{"compound": "Ti3P-type Nb₃Si", "space_group": "P4₂/n", "method": "r2SCAN", "shear modulus of elasticity [GPa]": 78, "Young's modulus (Y) [GPa]": 205}
{"compound": "Mg₂MnVO₄", "space_group": "Pmma", "method": "r2SCAN+U", "shear modulus of elasticity [GPa]": 105, "Young's modulus (Y) [GPa]": 261}
{"compound": "ScMnSi2", "space_group": "Pmmn", "method": "r2SCAN", "shear modulus of elasticity [GPa]": 55, "Young's modulus (Y) [GPa]": 141}
{"compound": "Cd₅Fe₁₈O₃₂", "space_group": "R3m", "method": "r2SCAN+U", "shear modulus of elasticity [GPa]": 52, "Young's modulus (Y) [GPa]": 141}
{"compound": "Ni₄CoGeO₈", "space_group": "F4̄3m", "method": "r2SCAN+U", "shear modulus of elasticity [GPa]": 87, "Young's modulus (Y) [GPa]": 228}
{"compound": "Ca3Mn4Bi4Te", "space_group": "R-3m", "method": "r2SCAN+rVV10", "shear modulus of elasticity [GPa]": 24, "Young's modulus (Y) [GPa]": 61}
{"compound": "Ag₂CdSiS₄", "space_group": "I4̄2m", "method": "r2SCAN+rVV10", "shear modulus of elasticity [GPa]": 15, "Young's modulus (Y) [GPa]": 43}
{"compound": "vanadium(III) oxyfluoride", "space_group": "Pmn2₁", "method": "r2SCAN+U", "shear modulus of elasticity [GPa]": 72, "Young's modulus (Y) [GPa]": 190}
{"compound": "Ti₃Fe₃BeSi₂", "space_group": "P6̄2m", "method": "r2SCAN", "shear modulus of elasticity [GPa]": 97, "Young's modulus (Y) [GPa]": 235}
{"compound": "LiTa₃N₄", "space_group": "Pmma", "method": "r2SCAN", "shear modulus of elasticity [GPa]": 207, "Young's modulus (Y) [GPa]": 502}
{"compound": "Mn₄SnTe₂", "space_group": "I4/mmm", "method": "r2SCAN+rVV10", "shear modulus of elasticity [GPa]": 16, "Young's modulus (Y) [GPa]": 40}
{"compound": "Be₄NiO₅", "space_group": "Pmn2₁", "method": "r2SCAN", "shear modulus of elasticity [GPa]": 143, "Young's modulus (Y) [GPa]": 352}
{"compound": "Sc₅Zr₂S₈", "space_group": "I4/mmm", "method": "r2SCAN+rVV10", "shear modulus of elasticity [GPa]": 60, "Young's modulus (Y) [GPa]": 151}
{"compound": "Ga₃MoO₆", "space_group": "R3̄", "method": "r2SCAN+U", "shear modulus of elasticity [GPa]": 92, "Young's modulus (Y) [GPa]": 243}
{"compound": "ZrTaOs₂", "space_group": "Pm3̄m", "method": "r2SCAN", "shear modulus of elasticity [GPa]": 37, "Young's modulus (Y) [GPa]": 107}
{"compound": "CrOsO₄", "space_group": "Pnc2", "method": "r2SCAN+U", "shear modulus of elasticity [GPa]": 116, "Young's modulus (Y) [GPa]": 299}
{"compound": "sodium orthoborate", "space_group": "P6₃/m", "method": "r2SCAN", "shear modulus of elasticity [GPa]": 29, "Young's modulus (Y) [GPa]": 75}
{"compound": "Cs₂Ag₂PaTe₄", "space_group": "C222", "method": "r2SCAN+rVV10", "shear modulus of elasticity [GPa]": 11, "Young's modulus (Y) [GPa]": 28}
{"compound": "CaB₃Te", "space_group": "I4/mmm", "method": "r2SCAN+rVV10", "shear modulus of elasticity [GPa]": 28.8, "Young's modulus (Y) [GPa]": 72}
{"compound": "Li₂CoN", "space_group": "P3̄m1", "method": "r2SCAN", "shear modulus of elasticity [GPa]": 45, "Young's modulus (Y) [GPa]": 112}
{"compound": "Cd₄TlBiAs₄", "space_group": "P2/m", "method": "r2SCAN+rVV10", "shear modulus of elasticity [GPa]": 25, "Young's modulus (Y) [GPa]": 65}
{"compound": "Ni₄Pd", "space_group": "R3̄m", "method": "r2SCAN+rVV10", "shear modulus of elasticity [GPa]": 96, "Young's modulus (Y) [GPa]": 251}
{"compound": "BaSrMgWO₆", "space_group": "F4̄3m", "method": "r2SCAN", "shear modulus of elasticity [GPa]": 87, "Young's modulus (Y) [GPa]": 217}
{"compound": "Zr₂Nb₄Mn₁₂Ga₉C₉", "space_group": "C2/m", "method": "r2SCAN", "shear modulus of elasticity [GPa]": 102, "Young's modulus (Y) [GPa]": 244}
{"compound": "FeCo₄Al₃", "space_group": "P4/mmm", "method": "r2SCAN", "shear modulus of elasticity [GPa]": 128, "Young's modulus (Y) [GPa]": 315}
{"compound": "CsV3Se2S", "space_group": "P21/m", "method": "r2SCAN+D4", "shear modulus of elasticity [GPa]": 15, "Young's modulus (Y) [GPa]": 39}
{"compound": "strontium diazenide", "space_group": "C2/c", "method": "r2SCAN", "shear modulus of elasticity [GPa]": 38, "Young's modulus (Y) [GPa]": 96}
{"compound": "LiMg₂CoFeS₅", "space_group": "C2", "method": "r2SCAN", "shear modulus of elasticity [GPa]": 21, "Young's modulus (Y) [GPa]": 56}
{"compound": "TaCo₃", "space_group": "P6₃/mmc", "method": "r2SCAN", "shear modulus of elasticity [GPa]": 71, "Young's modulus (Y) [GPa]": 194}
{"compound": "Mn3GaC", "space_group": "Pm-3m", "method": "r2SCAN", "shear modulus of elasticity [GPa]": 70, "Young's modulus (Y) [GPa]": 174}
{"compound": "Ge₂Sb₄Te₃", "space_group": "P3̄m1", "method": "r2SCAN+D4", "shear modulus of elasticity [GPa]": 19, "Young's modulus (Y) [GPa]": 47}
{"compound": "NaAg(NO₃)F", "space_group": "P2₁2₁2₁", "method": "r2SCAN", "shear modulus of elasticity [GPa]": 9, "Young's modulus (Y) [GPa]": 25}